Calculated properties

formula & space group & case & theory & remark & result & experiment \\
\hline
Ti$_{5}$Nb$_{2}$N$_{7}$ & C2/m & - & LDA & - & calculated bandgap 0.00 eV & - \\
Pb5Se4Te & I-4m2 & - & GGA-PBEsol & doubtful & m$_{h}$* (harmonic average over directions) 0.485 m_e & - \\
InGaNSb & R3m & +2.4% biaxial strain in the (0001) plane & r²SCAN+D3(BJ) & - & electronic DOS in a window of about ±0.2 eV centered on the Fermi energy 0.163 states/eV per atom & - \\
ZrTiO4 & P-4m2 & - & LAK & doubtful: it includes the strain energy of another functional's geometry & heat of formation -3.48 eV atom⁻¹ & ZrTiO4 (Pbcn): formation enthalpy = -2024.1 kJ/mol (298 K) \\